romarchite (tin(II) oxide) / HISS / D(E) averaged from about 0.4 eV below to about 0.4 eV above E$_F$ 0.014 states/eV per atom
CsNa3La2Ru2O12 [P-4m2] / SevenNet-l3i5 (machine-learned potential) / volume 15.7 A^3/atom
HfNi$_2$Ge$_2$ [I4/mmm], point defect Cu$_\text{Ni}$, 25% Cu-doped / EV93 / D(E) averaged from about 0.4 eV below to about 0.4 eV above E$_F$ 0.474 states/eV per atom
SnGeO$_2$ [P4/nmm] / HSE / computed maximum bandgap in the neighbourhood of the Fermi energy 1.254 eV / computed ε(lowest unoccupied) − ε(highest occupied) 1.254 eV
Fe$_2$CsSbP [Cmcm] / PET-OMat-S (machine-learned potential) / arithmetic mean of the Voigt and Reuss shear moduli 19.27 GPa / Young's modulus (Voigt–Reuss–Hill average) 48.56 GPa / Γ-point frequency of the computational cell's topmost phonon branch 377.4 1/cm / ν$_H$ 0.260 / speed of sound (longitudinal, polycrystalline) 3.305 km s⁻¹ / aggregate shear-wave velocity V$_S$ 1.883 km s⁻¹
CaS$_2$O$_6$ [R3], sheet, number of layers: 2 / r²SCAN / computed smallest direct gap 6.583 eV
Zn$_2$CdSe$_2$Te [P3m1], (11$\bar{2}$0)-oriented surface, 6.3 Å thick / HSE / γ$_{surf}$ 0.31 J/m2
CuNi$_4$ [I4/mmm] / EAM (force field) / volume 11.1 A^3/atom
MnIn$_4$CuSe$_8$ [R3m], neutral point defect In$_\text{i}$, periodic cell with 28 atoms / HSE12s / total spin moment m$_s$ of the cell 9.595 μ_B / largest local spin magnetic moment μ$_{spin}$ 4.558 μ_B
Zr4S7Se, Cl substituting for S (site 3 of 3) in a sheet, 1 in 21 / HSE (remark: doubtful: the k-mesh, or the interpolation on it, may be too coarse) / work function 5.25 eV
Pd2Te3 [R-3c], (10-11) surface, 11.5 Å film / r²SCAN (remark: doubtful: it includes the strain energy of another functional's geometry) / γ$_{surf}$ 0.45 J/m2
Fe$_2$NiSe$_4$ [C2/m], (001)-oriented surface, 5.2 Å thick / GGA-PBEsol / net magnetic moment μ 0.04 μB/atom